| compound | symmetry | case | theory | result |
|---|---|---|---|---|
| W4MoGe5Si5 | Cm | - | PBEsol+DMFT | largest paramagnetic-state d-shell local moment at long times 0.027 μ_B; largest instantaneous d-shell moment m_inst 1.685 μ_B |
| Cd1 O6 Sn1 W1 | P42nm | - | PET-OMAD-S (machine-learned potential) | Voigt–Reuss–Hill shear modulus 61.94 GPa; Young's modulus (Voigt–Reuss–Hill average) 166.0 GPa; elastic tensor component C11 206.6 GPa; elastic tensor component C12 158.7 GPa; elastic tensor component C13 126.4 GPa; elastic tensor component C33 336.9 GPa |
| CdGa2HfO6 | P-3m1 | (11-20) surface, 5.1 Å film | HISS | valence band maximum below the vacuum level 7.3 eV |
| Ga3 In1 S1 Se3 | Pm | 2D sheet, 1 layer | r2SCAN+D3(BJ) | me* 0.22 m_0 |